Computed values

[DFT-PBEsol] MnFeGa in I4mm: c12 = 169.3 GPa, c13 = 152.0 GPa, c33 = 244.0 GPa, c44 = 110.3 GPa, maximum local spin moment = 2.294 Bohr magnetons, isotropic Poisson ratio (VRH) = 0.343
[DFT-PBEsol] Pt2CoIn in P4/mmm: c12 = 182.3 GPa, c13 = 170.5 GPa, c33 = 286.8 GPa, c44 = 93.56 GPa, maximum local spin moment = 1.616 Bohr magnetons, isotropic Poisson ratio (VRH) = 0.337
[DFT-PBEsol] MoNiCuAl in F4̄3m: c12 = 190.4 GPa, c44 = 94.44 GPa, maximum local spin moment = 0.516 Bohr magnetons, isotropic Poisson ratio (VRH) = 0.424
[DFT-PBEsol] ReMo₂Mn in F4̄3m (remark: not the ground state): c12 = 223.6 GPa, c44 = 117.0 GPa, maximum local spin moment = 2.240 Bohr magnetons, isotropic Poisson ratio (VRH) = 0.344, v_L (polycrystal) = 5.564 km s⁻¹, transverse elastic wave velocity in the polycrystal = 2.710 km s⁻¹
[DFT-PBEsol] Ce₂O₂Te in P3̄m1: c12 = 62.98 GPa, c13 = 58.79 GPa, c33 = 163.0 GPa, c44 = 63.58 GPa, isotropic Poisson ratio (VRH) = 0.260, v_L (polycrystal) = 4.775 km s⁻¹
[DFT-PBEsol] PrIrSi in P4/nmm: c12 = 91.05 GPa, c13 = 44.60 GPa, c33 = 134.2 GPa, c44 = 28.35 GPa, isotropic Poisson ratio (VRH) = 0.269, v_L (polycrystal) = 4.037 km s⁻¹
[DFT-PBEsol] CeAg₂Ga in Fm3̄m: c12 = 79.27 GPa, c44 = 12.75 GPa, isotropic Poisson ratio (VRH) = 0.429, v_L (polycrystal) = 3.474 km s⁻¹, transverse elastic wave velocity in the polycrystal = 1.225 km s⁻¹, Debye temperature derived from elastic moduli = 152.6 K
[DFT-PBEsol] MnPtNi₂ in P4/mmm: c12 = 181.3 GPa, c13 = 166.0 GPa, c33 = 303.6 GPa, c44 = 142.6 GPa, maximum local spin moment = 3.299 Bohr magnetons, isotropic Poisson ratio (VRH) = 0.292
[DFT-PBEsol] TaFeIrAl in F4̄3m: c12 = 218.4 GPa, c44 = 118.5 GPa, maximum local spin moment = 1.077 Bohr magnetons, isotropic Poisson ratio (VRH) = 0.359, v_L (polycrystal) = 5.041 km s⁻¹, transverse elastic wave velocity in the polycrystal = 2.361 km s⁻¹
[DFT-PBEsol] Fe₂IrZn in P4/mmm: c12 = 195.1 GPa, c13 = 167.4 GPa, c33 = 284.8 GPa, c44 = 121.2 GPa, maximum local spin moment = 2.714 Bohr magnetons, isotropic Poisson ratio (VRH) = 0.324
[DFT-PBEsol] VPd₂Pt in P4/mmm: c12 = 192.9 GPa, c13 = 181.7 GPa, c33 = 331.6 GPa, c44 = 141.1 GPa, maximum local spin moment = 1.324 Bohr magnetons, isotropic Poisson ratio (VRH) = 0.302
[DFT-PBEsol] L10 NiPd: c12 = 127.7 GPa, c13 = 182.3 GPa, c33 = 260.4 GPa, c44 = 122.0 GPa, maximum local spin moment = 0.741 Bohr magnetons, isotropic Poisson ratio (VRH) = 0.328
[DFT-PBEsol] Co₂AgAl in P3m1: c12 = 139.9 GPa, c13 = 94.42 GPa, c33 = 266.4 GPa, c44 = 57.92 GPa, maximum local spin moment = 1.831 Bohr magnetons, isotropic Poisson ratio (VRH) = 0.335
[DFT-PBEsol] Co₃Zn in P6̄m2: c12 = 198.8 GPa, c13 = 106.1 GPa, c33 = 360.5 GPa, c44 = 87.93 GPa, maximum local spin moment = 1.542 Bohr magnetons, isotropic Poisson ratio (VRH) = 0.333
[DFT-PBEsol] Mn₂CoAl in P4mm (remark: doubtful): c12 = 130.7 GPa, c13 = 134.3 GPa, c33 = 305.3 GPa, c44 = 153.4 GPa, maximum local spin moment = 2.095 Bohr magnetons, isotropic Poisson ratio (VRH) = 0.234
[DFT (r2SCAN)] Mn2FeAl in P4/mmm (remark: doubtful: it relaxed to a cell whose proportions differ from the given one's by over 8%): c12 = 113.4 GPa, c13 = 108.5 GPa, c33 = 161.6 GPa, c44 = 135.0 GPa, maximum local spin moment = 3.440 Bohr magnetons, isotropic Poisson ratio (VRH) = 0.263
[DFT-PBEsol] Ta2CrCo in Fm-3m: c12 = 170.1 GPa, c44 = 81.11 GPa, maximum local spin moment = 0.942 Bohr magnetons, isotropic Poisson ratio (VRH) = 0.334, v_L (polycrystal) = 5.067 km s⁻¹, transverse elastic wave velocity in the polycrystal = 2.530 km s⁻¹
[DFT (r2SCAN)] Pd₂NiGa in P4/mmm: c12 = 141.8 GPa, c13 = 158.8 GPa, c33 = 214.9 GPa, c44 = 90.57 GPa, maximum local spin moment = 0.655 Bohr magnetons, isotropic Poisson ratio (VRH) = 0.342
[DFT-PBEsol] MnIrCoGe in F-43m: c12 = 207.7 GPa, c44 = 109.5 GPa, maximum local spin moment = 3.292 Bohr magnetons, isotropic Poisson ratio (VRH) = 0.357, v_L (polycrystal) = 5.197 km s⁻¹, transverse elastic wave velocity in the polycrystal = 2.448 km s⁻¹
[DFT (LDA)] CrMn₂Ni in Fm3̄m (remark: doubtful): c12 = 177.9 GPa, c44 = 121.7 GPa, maximum local spin moment = 1.852 Bohr magnetons, isotropic Poisson ratio (VRH) = 0.354
[BEEF-vdW] HfNbMn2 in P4/mmm: c12 = 101.8 GPa, c13 = 103.8 GPa, c33 = 350.9 GPa, c44 = 59.55 GPa, maximum local spin moment = 0.373 Bohr magnetons, isotropic Poisson ratio (VRH) = 0.311
[DFT-PBEsol] NbFePt2 in P4/mmm: c12 = 209.3 GPa, c13 = 180.1 GPa, c33 = 435.5 GPa, c44 = 167.3 GPa, maximum local spin moment = 1.383 Bohr magnetons, isotropic Poisson ratio (VRH) = 0.263
[DFT-PBEsol] LaEuPo₂ in P4/mmm: c12 = 53.56 GPa, c13 = 7.28 GPa, c33 = 123.6 GPa, c44 = 11.38 GPa, maximum local spin moment = 6.885 Bohr magnetons, isotropic Poisson ratio (VRH) = 0.282
[DFT (LDA)] ScRhFeCd in F4̄3m: c12 = 136.2 GPa, c44 = 78.04 GPa, maximum local spin moment = 1.838 Bohr magnetons, isotropic Poisson ratio (VRH) = 0.351